{"compound": "Ni6Mo2P3", "space_group": "Pmmn", "system": "crystal structure from r2SCAN, cell edges a, c, b in order of increasing length", "method": "r2SCAN + SOC", "a-axis ρ₀λ figure of merit in the constant-mean-free-path approximation [×10⁻¹⁶ Ω m²]": 17.3, "ρλ along the b axis at constant λ [×10⁻¹⁶ Ω m²]": 31.4, "c-axis ρ₀λ figure of merit in the constant-mean-free-path approximation [×10⁻¹⁶ Ω m²]": 24.1, "ratio λ/⟨σ⟩ of mean free path to direction-averaged conductivity (constant λ) [×10⁻¹⁶ Ω m²]": 22.9}
{"compound": "β-Si3N4 (0001) surface with NH2 and NH densities of 6.0 and 6.0 nm⁻², respectively", "system": "reaction N-H* + Ti(OiPr)4 → N-Ti(OiPr)3* + iPrOH (first ligand exchange), 1.50 nm² surface cell", "method": "r2SCAN+rVV10", "remark": "this method missed its lab check on barriers", "transition-state energy relative to the adsorbed state [eV]": 0.77, "apparent activation energy (TS relative to the separated reactants) [eV]": -0.30, "activation energy of the reverse reaction starting from the adsorbed products [eV]": 0.24, "overall activation energy, largest rise from any state to a later one, with desorption included [eV]": 1.12}
{"compound": "short-circuited Ru(0001)/wurtzite AlN(0001)/Ru(0001) capacitor", "system": "6 cation planes thick, hcp Ru strained to fit the film, abrupt single-domain model, planes counted from the interface that the polarization points away from", "method": "r2SCAN+rVV10", "remark": "not checked against measurements", "PDOS of cation plane 1 at the Fermi level [per eV per cation]": 0.0067, "PDOS of cation plane 2 at the Fermi level [per eV per cation]": 0.00061, "PDOS of cation plane 3 at the Fermi level [per eV per cation]": 8.6e-05, "PDOS of cation plane 4 at the Fermi level [per eV per cation]": 0.00036, "PDOS of cation plane 5 at the Fermi level [per eV per cation]": 0.0035, "PDOS of cation plane 6 at the Fermi level [per eV per cation]": 0.010}
{"compound": "the gas-phase reaction VPh4 → VPh3 + Ph", "method": "r2SCAN-D4//PBE0-D3(BJ)", "remark": "not checked against measurements", "bond dissociation enthalpy at 298 K [kJ mol⁻¹]": 264.9}
{"compound": "C2H5 adlayer on Al-terminated Al3Ta(110)", "system": "surface cell area 1.4 nm²", "method": "optB88-vdW//rev-vdW-DF2", "remark": "not checked against measurements; the surface itself rearranges; at best metastable in rev-vdW-DF2; may be far too high, as forms that rebuild the surface were set aside", "mean formation energy per adsorbate at 9.3 per nm², against CH4(g) and H2(g) [eV]": 1.81}
{"compound": "the reaction SiClN(C(CH3)(NCH(CH3)2))(CH(CH3)2)* → SiN(C(CH3)(NCH(CH3)2))(CH(CH3)2)* + Cl* on Ni/Si-terminated NiSi(111)", "method": "rev-vdW-DF2", "remark": "this method missed its lab check; the surface itself rearranges", "forward barrier Ea,fwd, referenced to the adsorbed reactant [eV]": 0.32}
{"compound": "reaction Co(CO)2(NO)(g) → Co(CO)2(g) + NO(g)", "method": "ωB97M-V//ωB97X-D3(BJ)", "remark": "not checked against measurements; the double hybrid and the other functionals disagree; spin-contaminated", "BDE at 0 K [eV]": 1.51}
{"compound": "wurtzite ZnO", "space_group": "P63mc", "system": "Li on Zn's site, charge -1, no free-carrier scattering, averaged over directions", "method": "HSE06 (partly with r2SCAN force constants) + T-matrix and Boltzmann transport", "remark": "the same calculation in r2SCAN missed its lab check on dopants that give free carriers; the defect's scattering is probably a little low", "lattice thermal conductivity at 300 K for a defect concentration of 1 × 10¹⁷ cm⁻³ [W/(m·K)]": 54.1, "phonon thermal conductivity at 300 K and a defect density of 1 × 10¹⁸ cm⁻³ [W/(m·K)]": 54.0, "κ_lat(300 K) at a defect concentration of 1×10¹⁹ cm⁻³ [W/(m·K)]": 52.8, "κL at 300 K with 1 × 10²⁰ defects/cm³ [W/(m·K)]": 44.2, "κL at 300 K with 1 × 10²¹ defects/cm³ [W/(m·K)]": 22.3}
{"compound": "Si36N22C28H54 model of a-SiCN:H at 39 at% H", "system": "reaction Si-H + H2O → Si-OH + H2 of one molecule with one Si-H bond, attack at Si bearing 1 H, 2 N and 1 C, leaving H attached to 1 Si, at one 1.49 Å bond selected for a low-energy TS", "method": "r2SCAN+rVV10", "remark": "this method missed its lab check on reaction energies; the glass is a bond-switching model", "E_products − E_reactants (free molecule and empty glass as reactants, byproduct removed to the gas phase) [eV]": -1.18}
{"compound": "SiO2 on InGaZnO4 (both amorphous)", "system": "model's 7 O atoms bonded to one Ga, one In and one Zn in the amorphous InGaZnO4 in a stack", "method": "PBEsol on HSE06 geometries", "remark": "atoms' shifts narrowly missed their lab check; one small model of the interface", "mean initial-state O 1s core-level shift (CLS), referenced to the average BE inside the a-InGaZnO4 [eV]": -0.17, "minimum O 1s binding energy shift without final-state screening, measured from the average line inside the amorphous InGaZnO4 [eV]": -0.39, "upper end of the range of initial-state O 1s binding-energy shifts from the average line inside the a-InGaZnO4 [eV]": 0.06}
{"compound": "bare Si(100), with buckled dimers (p(2×2))", "system": "surface Si atom (bonded to 3 Si, and to Cl of the adsorbate; 0.4 Å below the adsorbate-free surface's top heavy atom; one of 2 alike) beside intact adsorbed AlMeCl2, coverage 0.85 per nm²", "method": "HSE06 ΔSCF on r2SCAN+rVV10 geometries", "remark": "its lab check passed, but had no case like this; at best metastable, as a reacted form is lower", "Si 2p3/2 binding energy (referenced to the vacuum level of the adsorbate-free surface, calibrated to one measured line) [eV]": 105.23, "Si 2p3/2 binding energy shift relative to the substrate peak [eV]": 0.94}
{"compound": "V_O defect in the interface region of a-HfO2 on a-In2O3", "system": "2.0 Å into the amorphous HfO2 from interface 1, total charge +1, reaction: H in the O vacancy → the vacancy + H on a nearby anion", "method": "HSE06 + transition-state theory with a kT/h prefactor", "remark": "one path at one site in one model; the products have a lower arrangement; not checked against measurements", "log10 kr (s⁻¹, ZPE-corrected, T = 125 °C)": 2.5, "log10 kr (s⁻¹, ZPE-corrected, T = 400 °C)": 7.0}